Computed values

We ran r2SCAN+rVV10 on the reaction O-H* + AlMe3 → O-AlMe2* + CH4 (first ligand exchange) on tetragonal α-cristobalite SiO2(101), 2.4 OSiMe3 nm⁻² plus 2.4 OH nm⁻² (in-plane supercell area of 1.63 nm²) (remark: not checked against measurements; includes a rearrangement after desorption) and found that its ΔE for desorption of the volatile product is -0.16 eV.
When a Si dangling bond (backed by two Si and one O) with added SH near the interface of SiO2 on Si0.75Ge0.25(001) strained to Si (0.8 angstroms inside the Si0.75Ge0.25 from interface 2) is calculated with r2SCAN (remark: one site in one model; this method missed its lab check), the sulfur-hydrogen bond length, charge state 0 is 1.342 Å, the S-H stretch harmonic vibrational frequency in the 0 charge state is 2671 1/cm, the anharmonic S–H stretch-mode frequency at charge state 0 is 2574 1/cm, the harmonic S-D stretch wavenumber at charge state 0 is 1918 1/cm and the anharmonic S–D stretching-mode wavenumber (q = 0) is 1868 1/cm.
When a Ga atom (bonded to 4 O and 1 H; to 5 O without the defect; 1.74 Å from the defect) at an O vacancy holding one H (charge -1; as H on metal; the missing O was bonded to 1 In, 1 Ga and 1 Zn; nearest metals In at 1.9 Å, Ga at 2.0 Å, Zn at 2.4 Å, In at 2.5 Å and Ga at 3.0 Å) in In-Ga-Zn oxide (amorphous, 3:2:1 metal atomic ratio) is calculated with r2SCAN (remark: such values missed their lab check; a learned potential made the glass; it may ionize in a larger cell; metals trap two of the electrons, and in HSE06 such forms are almost never as stable as charge +1; includes a lasting rearrangement of the glass), the ⁷¹Ga quadrupole coupling C_Q (eQV_zz/h) is -13.3 MHz and the EFG asymmetry parameter η is 0.79.
When the saddle point for the gas-phase WO(OH)3Cl + H2O → WO(OH)4 + HCl protonolysis reaction (singlet pathway) is calculated with ωB97X-D3(BJ), the bond-breaking W···Cl distance is 3.07 Å, the Mayer bond order of the breaking W–Cl bond is 0.26, the bond-breaking H···O distance is 1.42 Å, the Mayer bond order of the breaking H–O bond is 0.24, the distance between the W and O atoms of the bond being made is 2.05 Å and the forming-bond W-O Mayer BO is 0.73.
We ran LAK on r2SCAN geometries on a Ga atom (neighbours O at 1.85, 1.85 and 1.88 Å; nearest metal Zn at 2.69 Å; 1.83 Å from the defect) with the most spin in its sphere at an O vacancy holding one H (charge 0; as H on metal; the missing O was bonded to 1 Ga and 3 Zn; nearest metals Zn at 1.6 Å, Ga at 1.8 Å, Zn at 2.2 Å, Zn at 2.7 Å and Zn at 3.5 Å) in In-Ga-Zn oxide (amorphous, 1:3:6 metal atomic ratio) (remark: not checked against measurements; a learned potential made the glass; the isotropic part lacks core polarization; this form is never the stable one in HSE06) and found that its a_iso for ⁶⁹Ga is 1511 MHz, its smallest-magnitude ⁶⁹Ga A-tensor principal value is 1440 MHz, its ⁶⁹Ga hyperfine principal value (intermediate in magnitude) is 1443 MHz and its ⁶⁹Ga hyperfine tensor eigenvalue of greatest magnitude is 1649 MHz.
We ran ωB97X-D3(BJ) on the gas-phase RuF5 + BCl3 ligand-exchange product complex before dissociation into RuClF4 and BCl2F (quartet state) and found that its d(B–F) for the bond formed by the reaction is 1.37 Å and its bond order (Mayer) of the B–F bond formed on going from reactants to products is 0.95.
We ran PBEsol with a finer k-mesh on r2SCAN+rVV10 geometries on a wurtzite Al0.67Sc0.33N(0001) film sandwiched between Ti-terminated TiN(111) electrodes under short-circuit conditions (8 cation planes thick, ordered alloy with zigzag chains of the rarer cation, rock-salt TiN strained to fit the film, single domain, with Si in place of all the outermost cations at its top interface, at the bottom electrode) (remark: the same calculation in r2SCAN+rVV10 missed its lab check; the electrode is strained by up to 5.6%; an interface reacted; carriers spilled into the film in r2SCAN+rVV10, so barriers and fields reflect a pinned band edge, not the interface; includes any change in the interface's bonding) and found that its Φn(P away from electrode) − Φn(P toward electrode) is -1.16 eV.
When Ga substituted at the Cu position in non-crystalline Cu50Ta50 (averaged over sites) is calculated with r2SCAN (remark: this method missed its lab check; a learned potential made the glass; only 2 sites gave a value; sites were chosen for an easy hop of the host's atom), the activation energy offset from copper self-diffusion by vacancy hopping (migration energy difference minus vacancy binding energy) is -0.25 eV.
We ran RPBE-D3//r2SCAN+rVV10 on OH adsorbed on fluorinated α-Al2O3(1-102) with 8.2 terminal F and 8.2 bridging F per nm² (coverage 0.82 × 10¹⁴ cm⁻², molecular state) (remark: not checked against measurements; the gap nearly closes, so it's sensitive to the cell and method; the surface is metastable, as it has a lower form; a bond of the surface opens) and found that its electronic adsorption energy ΔE_ads, exothermic negative is -1.56 eV.
We ran HSE06 on polar orthorhombic ZrO2 (space group Pca2_1) with 6.25% of the cations replaced by Ca and 12.5% by Ta (zero stress, single Zr26Ta4Ca2O64 SQS, single domain, axis 1 ∥ long axis, axis 3 ∥ P (fluorite reference)) (remark: not checked against measurements) and found that its piezoelectric coefficient e33 is -1.33 C m⁻², its piezoelectric coefficient e31 is -2.31 C m⁻², its piezoelectric coefficient e32 is -1.79 C m⁻², its piezoelectric coefficient e15 is -0.27 C m⁻² and its piezoelectric coefficient e24 is 0.84 C m⁻².
When off-center O on Ru's site in Ru (space group P63/mmc) is calculated with r2SCAN + defect scattering theory, the dilute-limit defect resistivity per at.% for current along a is 8.98 μΩ cm per at.%.
We ran r2SCAN on the (V_O–Si_La) defect complex in A-lanthanum oxide (charge +2, at a 6-fold site of O, C1 but nearly Cs symmetry, local vibrational mode: the 4th highest of 4) and found that its fractional contribution of the defect's silicon atom to the kinetic energy of the mode is 0.34, its squared amplitude of the normalised mass-weighted eigenvector on one O atom at a distance of 1.66 Å from the defect Si is 0.21, its mode kinetic energy fraction on O at 1.65 Å from the defect Si atom (higher value of 2 such neighbors) is 0.16, its squared amplitude of the normalised mass-weighted eigenvector on one O atom at a distance of 1.68 Å from the defect Si is 0.14, its fraction of the mode's kinetic energy on an O atom 1.65 Å from the defect's Si (smaller fraction of 2 such atoms) is 0.14 and its polar angle θ of the displacement relative to c (defect Si) is 8 degrees.
When the (Si_Hf–F_O) defect complex in hafnon (hafnium silicate) (charge +2, spin 1/2, about C1 symmetry, nucleus: Si with 4 O at 1.57 to 1.67 Å, 1.67 Å from the atom with the most spin) is calculated with r2SCAN on HSE06 geometries (remark: the isotropic part lacks core polarization), the isotropic HFCC of ²⁹Si is 29.1 MHz and the ²⁹Si anisotropic hyperfine parameter b (with A∥ = a + 2b) is -0.44 MHz.
When an O atom (bonded to 2 In at 2.15 to 2.17 Å and 2 Hf at 2.22 to 2.33 Å; 4.5 Å from the defect's centre; 0.8 Å into the amorphous In3GaZn2O8 from the interface) at an O vacancy (charge +2; 0.1 Å into the amorphous HfO2 from the interface) in a stack of amorphous HfO2/amorphous In3GaZn2O8 heterostructure is calculated with PBEsol ΔSCF on HSE06 geometries (remark: atoms' shifts narrowly missed their lab check; one small model of the interface; includes a wider rearrangement of the stack; atoms move off their sites), the O 1s core-level shift relative to the same atom in the defect-free structure is 0.20 eV, the O 1s initial-state shift referenced to the same atom without the defect is 0.04 eV and the final-state relaxation contribution to the O 1s BE shift vs. the same atom with no defect is 0.16 eV.
We ran harmonic transition-state theory on rev-vdW-DF2 on the reaction Cu(P(CH3)3)(acac)* → Cu(P(CH3)3)* + acac* on Al-terminated θ-CuAl2(001) precovered with 5.5 CH3 per nm² (1.83 nm² cell, acac: acetylacetonate) (remark: this method missed its lab check on clean surfaces' barriers; the surface itself rearranges; the layer rearranges into a higher form than its reference, and a lower one may exist; it may split as it lands; only an estimate, as no saddle converged; may be too fast, as any rise to the separated fragments isn't counted) and found that its log10(k1/s⁻¹), forward step, T = 200 °C is 11.9, its log10(k1/s⁻¹), forward step, T = 300 °C is 12.1 and its log10(k1/s⁻¹), forward step, T = 400 °C is 12.2.
We ran r2SCAN with HSE06 band edges on the point defect Pd_Ba in tetragonal barium titanate (space group P4mm) (chemical potentials referenced to the elemental phases) (remark: the perfect host is probably unstable at 0 K; not checked against measurements) and found that its ΔHf (EF = E_VBM + Eg/2) is 7.30 eV and its lowest-formation-energy charge state at midgap is 0.00 e.
When a Zr atom (bonded to 7 O at 1.96 to 2.46 Å; 2.7 Å from the defect's centre; 0.9 Å into the amorphous ZrO2 from the interface) at an O vacancy (charge +2; 2.8 Å into the amorphous ZrO2 from the interface) in a stack of amorphous ZrO2/amorphous SiO2 heterostructure is calculated with PBEsol ΔSCF on HSE06 geometries (remark: atoms' shifts narrowly missed their lab check; one small model of the interface; includes a wider rearrangement of the stack; atoms move off their sites), the Zr 3d core-level shift relative to the same atom in the defect-free structure is 0.72 eV, the Zr 3d initial-state shift referenced to the same atom without the defect is 0.84 eV and the final-state relaxation contribution to the Zr 3d BE shift vs. the same atom with no defect is -0.12 eV.
When COOH* on C6H6-precovered Mo(110), 1.7 C6H6 nm⁻² (in-plane cell area 1.75 nm²) is calculated with RPBE//rev-vdW-DF2 (remark: the same calculation in rev-vdW-DF2 missed its lab check on clean surfaces; the clean surface's cell may differ in width), the adsorption energy relative to that on the clean surface (positive = destabilized) is 0.04 eV.
When substitutional Zn on one Al site 5.7 Å below the Al-terminated NiAl(100) surface is calculated with r2SCAN+rVV10 on rescaled rev-vdW-DF2 geometries (remark: the same calculation in rev-vdW-DF2 missed its lab check on pure metals; the clean slab may be magnetic), the formation energy of substitutional Zn on the Al site (referenced to the elemental solids) is 0.82 eV.
We ran BEEF-vdW on rescaled rev-vdW-DF2 geometries on B out-diffusion at the stepped Ir(211) surface (absorbed B (up to 2.15 Å deep) to adsorbed, each in its lowest-energy site, 1.4 atoms/nm²) (remark: not checked against measurements; the saddle leads to a state with a displaced host atom) and found that its overall energy barrier without zero-point correction is 0.62 eV.
We ran PBEsol on the band of the O-H stretch of OH bonded to two Zn (one mode per cell) at the reacting site before the step O-H* + HfCl4 → O-HfCl3* + HCl on amorphous InGaZnO4 surface model (OH coverage = 6.9 nm⁻²) (in-plane cell area of 1.2 nm²) (remark: one small patch, and a learned potential made the glass) and found that its mean bond distance of the stretching bonds is 0.976 Å.
We ran HSE06-D3(BJ)//r2SCAN+rVV10 on the reaction PH2* + H* → PH* + H2(g) (elimination from an adsorbed fragment; the group's H leaves with the other site's H) at neighbouring atoms of two dimers in one row (Ge-PH2 and Ge-H) on otherwise H-covered Ge(001)-2×1 (2.56 nm² cell) (remark: not checked against measurements; a spin crossing wasn't calculated; its electronic state is in doubt; the path's product lies well above the lowest) and found that its Eb,rev referenced to the adsorbed products is 0.05 eV.
When the etch step (*Si)2(*SiH)Si(NH2) + HCl(g) → (*Si)2(*SiH)SiCl + NH3(g) (HCl replacing NH2) on Si(100)-(2×1) surface with one NH2 and one H per dimer (all NH2 on the same side of the dimer row) (simulation cell of 1.18 nm²) is calculated with r2SCAN+rVV10 (remark: a proton is already shared or passed in the adsorbed state), the zero-point contribution to the adsorption energy of the reactant is 0.18 eV.
When the (Zn_Ga–C_O) defect complex in monoclinic gallium oxide (charge 0, spin 1/2, on the Ga site with 4 O at a mean 1.84 Å and the O site with 3 Ga at a mean 1.87 Å, about C1 symmetry, nucleus: Ga with 4 O at 1.92 to 2.18 Å and 1 C at 2.00 Å, 2.0 Å from the atom with the most spin) is calculated with r2SCAN on HSE06 geometries (remark: the isotropic part lacks core polarization; in a test radical the isotropic part was over 25% off the all-electron value), the isotropic hyperfine parameter a(⁶⁹Ga) is -90.3 MHz and the Ga-69 dipolar hyperfine constant A_dip (A∥ = A_iso + 2A_dip) is 4.42 MHz.